DFT results

Crystal & Symmetry & Functional & Remark & Computed band gap [eV] & experiment \\
\hline
Ag14AlSi & Amm2 & r2SCAN meta-GGA & - & 0.00 & - \\
RhBa$_6$As$_2$Cl$_3$ & C2/m, No. 12 & HSE06 hybrid DFT & - & 2.02 & - \\
MoV$_2$Se$_2$S$_4$ & P3m1, No. 156 & HSE06 hybrid DFT & - & 0.00 & - \\
Fe2P2O7 & P21/c & HSE06 hybrid DFT & - & 4.12 & - \\
MnIn2SnO6 & R3 & HSE06 hybrid DFT & - & 1.66 & - \\
V$_3$NaO$_7$ & C2, No. 5 & HSE06 hybrid DFT & - & 2.19 & - \\
Tb3GaO6 & Cmc21 & r2SCAN meta-GGA & 4f levels left out & 4.31 & - \\
Ir$_6$Ru$_3$Ni$_2$ & P$\bar{1}$, No. 2 & HSE06 hybrid DFT & - & 0.00 & - \\
InTlNa$_2$Se$_4$ & I$\bar{4}$, No. 82 & r²SCAN+rVV10 & - & 1.37 & - \\
GaPd$_2$Ba$_2$ & R$\bar{3}$m, No. 166 & r²SCAN+rVV10 & - & 0.00 & - \\
C$_{13}$H$_{14}$N$_4$OS & P2$_1$, No. 4 & HSE06 hybrid DFT & - & 3.81 & - \\
Ag$_2$PdBa$_3$ & Pnma, No. 62 & r2SCAN meta-GGA & - & 0.00 & - \\
Y6NpO12 & R-3 & HSE06 hybrid DFT & - & 3.91 & - \\
manganese(II) hexafluoroarsenate (Mn(AsF$_6$)$_2$) & I$\bar{4}$2d, No. 122 & HSE06 hybrid DFT & - & 5.94 & - \\
Na2Eu2Ti3O10 & I4/mmm & HSE06 hybrid DFT & - & 1.60 & - \\
ZnIrRuTa & F$\bar{4}$3m, No. 216 & HSE06 hybrid DFT & - & 0.17 & - \\
BaMg5Au2 & Immm & r2SCAN meta-GGA & - & 0.00 & - \\
GaBiAg$_2$S$_4$ & Pmn2$_1$, No. 31 & r2SCAN meta-GGA & - & 1.38 & - \\
AuCo$_2$Si$_4$ & R$\bar{3}$m, No. 166 & r2SCAN meta-GGA & - & 0.00 & - \\
Rb$_4$Te$_2$S$_5$ & Cm, No. 8 & HSE06 hybrid DFT & - & 2.18 & - \\
Tl$_2$LiAsBr$_6$ & R$\bar{3}$, No. 148 & HSE06 hybrid DFT & - & 3.22 & - \\
cubic zinc telluride & - & GW (G0W0 from r²SCAN) & - & 2.64 & band gap 2.26 eV (298 K) \\
Rb2BaThSe4 & P2/m & HSE06 hybrid DFT & - & 2.71 & - \\
KBeP & Pnma & r2SCAN meta-GGA & - & 2.38 & - \\
FeMgF$_5$ & C2/c, No. 15 & HSE06 hybrid DFT & - & 5.04 & - \\
PtCdPb$_2$O$_6$ & Cmmm, No. 65 & HSE06 hybrid DFT & - & 0.00 & - \\
K$_3$IBr$_2$ & P$\bar{3}$m1, No. 164 & HSE06 hybrid DFT & - & 4.85 & - \\
NbLiSe$_3$ & Cc, No. 9 & r2SCAN meta-GGA & - & 0.80 & - \\
CrSbS$_2$ & P2$_1$/m, No. 11 & HSE06 hybrid DFT & - & 0.00 & - \\
AgNaGeF$_6$ & P$\bar{3}$1c, No. 163 & HSE06 hybrid DFT & - & 4.59 & - \\
IrFe$_2$Sr$_3$O$_9$ & C2/m, No. 12 & HSE06 hybrid DFT & - & 1.08 & - \\
MgSrSi & Pnma, No. 62 & HSE06 hybrid DFT & - & 0.36 & - \\